First-principles data

When NiAl (CsCl prototype), Σ3 (112)[1-10] symmetric tilt grain boundary, Mo on Ni site (one solute atom per 0.80 nm²) is calculated with r2SCAN meta-GGA (remark: not checked against measurements), the energy change on moving the solute from a substitutional site in bulk NiAl to the most stable segregation site is -0.32 eV.
We ran PBEsol ΔSCF on r2SCAN+rVV10 geometries on a C atom (in C5H5; bonded to 2 C, and to Si of the surface) of reacted MgCp2 (turned into C10H10ClMg (with Cl from the slab, on Cl and Si)) on Si0.5Ge0.5(100)-(2×1) with the dangling bond of every dimer atom saturated by one Cl (coverage 0.82 per nm²) (remark: its lab check passed, but had no case like this; one random arrangement of the alloy; other products may be lower; less sure, as electrons probably drifted into a level that the hole pulls down) and found that its BE(C 1s) relative to E_vac of the surface prior to adsorption (single-line experimental calibration) is 289.35 eV.